Calculated properties

titanium vanadium oxide TiVO4 [Pmc2_1, no. 26], neutral titanium vacancy, 24-atom cell by r²SCAN+D3(BJ) -> net spin magnetization integrated over the cell 0.000 Bohr magnetons, highest spin moment of any atom 0.000 Bohr magnetons